Simulation summary

r2SCAN gives Li₅Mn₂CuP₄ in I-4, No. 82 a maximum local magnetic moment of 3.84 μ_B, a saturation magnetic polarisation Js of 0.50 T, an absolute spin polarisation at the Fermi level of 100 % and an energy change from FM to the most stable non-FM ordering of 81.9 meV per magnetic atom.
r2SCAN predicts that TiNiAs in Pnma, No. 62 has a volumetric mass density of 7.38 g cm⁻³, an E_coh of 4.89 eV/atom and a DOS(EF) of 0.65 per eV per atom.
r2SCAN predicts that chalcopyrite ZnSiN₂ has a volume of 10.2 Å³/atom.
r2SCAN gives LuMnFe₂ in R3m, No. 160 a volume of 15.5 Å³/atom.
r²SCAN+U gives LiV₃O₄ in Pm-3m, No. 221 a computed bandgap of 0.00 eV.
r2SCAN gives Pr₂CoAlO₆ in C2/m, No. 12 a volumetric mass density of 7.16 g cm⁻³ and an energy relative to competing phases of -5 meV per atom.
HSE06 predicts that NaBO₂ in R-3c, No. 167 has an E_f of -2.34 eV/atom. Experimentally, it has a formation enthalpy of -977 kJ/mol (298 K).
r²SCAN+rVV10 predicts that AgUCl₄ in P3, No. 143 has a volumetric mass density of 5.93 g cm⁻³, an energy relative to competing phases of 65 meV per atom and an E_coh of 4.18 eV/atom.
r²SCAN+U gives KNiInF₆ in Pna2₁, No. 33 a magnetization M of 0.00 μB per atom.
r2SCAN gives RhGe in Pnma a magnetization M of 0.00 μB per atom.
r2SCAN gives LuTl₃ in I4/mmm, No. 139 a magnetization M of 0.00 μB per atom.
r2SCAN gives LaYB4C4 in P4/m a B0 of 175 GPa.